Calculated properties

When an F atom (in F3S; bonded to S, and to Hf of the surface; F-S 1.82 Å, F-surface Hf 2.25 Å) of reacted SF4 (split into F3S (on Hf and O) and F (on Hf)) on clean (-111)-oriented monoclinic HfO2 surface (adsorption density 0.76 nm⁻²) is calculated with r²SCAN on r²SCAN+rVV10 geometries (remark: other products may be lower), the F Bader charge (ground state) is -0.63 e, the F Bader charge (core-hole state, incl. hole charge) is 0.02 e and the core-hole-induced increase in the adsorbate's Bader electron count (overestimates CT) is 0.27.

When an F atom (bonded to W; F-W 1.85 Å) of intact adsorbed WF6 on clean (-111)-oriented monoclinic ZrO2 surface (adsorption density 0.75 nm⁻²) is calculated with r²SCAN on r²SCAN+rVV10 geometries (remark: at best metastable, as a reacted form is lower; less sure, as electrons probably drifted into a level that the hole pulls down), the F Bader charge (core-hole state, incl. hole charge) is 0.06 e and the core-hole-induced increase in the adsorbate's Bader electron count (overestimates CT) is 0.33.

When a surface F atom (bonded to Al; level with the adsorbate-free surface's top heavy atom; one of 3 alike) beside intact adsorbed MeOH on F/AlN(0001) at θ = 0.75 F per surface Al (adsorption density 1.00 nm⁻²) is calculated with r²SCAN on r²SCAN+rVV10 geometries (remark: the slab has an unscreened polarization field; a bond of the surface opens), the F Bader charge (ground state) is -0.86 e, the F Bader charge (core-hole state, incl. hole charge) is -0.01 e and the range of initial-state F 1s core-level shifts among like atoms (max − min) is 0.18 eV.